DFT results

Crystal & Method & Shortest C–Ru bond length between adsorbate and surface [Å] & Length of the longest C-C bond within the adsorbed species [Å] \\
\hline
c-C(CHC)CHCHCHCH/Ru(10-11) & rev-vdW-DF2 & 2.04 & 1.47 \\